{"formula": "ZrTa2", "sg": "P63/mmc", "case": "(10-10) surface, 9.6 Å film", "xc": "DFT-r2SCAN", "density of states N(E) averaged over approximately EF ± 0.2 eV [states/eV per atom]": 1.255}
{"formula": "Cu3Mo4YO12", "sg": "Im-3", "xc": "DFT-HSE06", "V/N [A^3/atom]": 10.7}
{"formula": "MoGeSi (100)", "sg": "P4/nmm", "case": "5.1 Å thick layer", "xc": "DFT-r2SCAN", "E_vac − EF [eV]": 4.53}
{"formula": "Al2In2N3P", "sg": "Pm", "xc": "DFT-PBEsol", "density of states N(E) averaged over approximately EF ± 0.4 eV [states/eV per atom]": 0.062}
{"formula": "Ta3Nb2W5", "sg": "P2/m", "case": "neutral W-on-Ta antisite (next to 1 Nb, 3 Ta and 4 W), 40-atom cell, from the pure elements", "xc": "r²SCAN+SOC", "remark": "doubtful: it includes the strain energy of another functional's geometry", "E_f [eV]": -0.15}
{"formula": "HfGa2-type Al2Ti", "case": "point defect Sb_{Al} (next to 8 Al and 4 Ti), 1 of 16 replaced", "xc": "HSEsol", "density of states N(E) averaged over approximately EF ± 0.4 eV [states/eV per atom]": 0.388}
{"formula": "Ce2Pd2Pb", "sg": "P4/mbm", "case": "(100) surface, 7.8 Å film", "xc": "PET-OMat-S (machine-learned potential)", "surface energy σ [J m⁻²]": 0.77}
{"formula": "Ni2Pt (100)", "sg": "C2/m", "case": "15.4 Å thick layer", "xc": "N12", "remark": "doubtful: it includes the strain energy of another functional's geometry", "surface energy σ [J m⁻²]": 2.34}
{"formula": "NaGaBr4", "sg": "Pnma", "case": "neutral Br vacancy (site 2 of 3), 24-atom cell", "xc": "DFT (LDA)", "cell spin magnetic moment [Bohr magnetons]": 1, "maximum atom-resolved spin moment [Bohr magnetons]": 0.245}
{"formula": "LaCaSi2 (001)", "sg": "Cmcm", "case": "16.4 Å thick layer", "xc": "DFT-r2SCAN", "average nearest-neighbour interatomic distance [Å]": 2.742, "slab thickness between the outermost nuclei [Å]": 15.33, "shortest interatomic distance d_min [Å]": 2.366}
{"formula": "In2Au3Pd (001)", "sg": "C2/m", "case": "8.9 Å thick layer", "xc": "DFT-HSE06", "theoretical energy band gap [eV]": 0.00}
{"formula": "NiRh2Mg (100)", "sg": "I-4m2", "case": "5.6 Å thick layer", "xc": "DFT-PBEsol", "remark": "doubtful", "density of states N(E) averaged over approximately EF ± 0.2 eV [states/eV per atom]": 1.423}
{"formula": "CaMg4Au2", "sg": "P42/mnm", "case": "(001) surface, 6.7 Å film", "xc": "vdW-DF-cx", "E_vac − EF [eV]": 3.09}
{"formula": "Ti2MnFe", "sg": "P4/mmm", "xc": "DFT-r2SCAN", "remark": "doubtful", "magnetic moment [μB per atom]": 0.23}
{"formula": "CaMgTaN3", "sg": "P21/m", "case": "(001) surface, 7.7 Å film", "xc": "DFT-HSE06", "surface energy σ [J m⁻²]": 1.78}
{"formula": "ZnPd6Si (100)", "sg": "I4/mmm", "case": "8.1 Å thick layer", "xc": "DFT-r2SCAN", "average nearest-neighbour interatomic distance [Å]": 2.547, "slab thickness between the outermost nuclei [Å]": 6.823, "shortest interatomic distance d_min [Å]": 2.389}